Calculated properties

When InSi2 [R-3m] (on the lattice of InGa2) is calculated with r²SCAN, the mean distance between the silicon site and the 7 closest atoms is 2.809 angstrom.